DFT results

r2SCAN meta-GGA predicts that GeHf6 [P63/m] has a ΔHf of -0.12 eV atom⁻¹.
r2SCAN+rVV10 predicts that F8MgMo [P4/mcc] has a ΔHf of -2.87 eV atom⁻¹.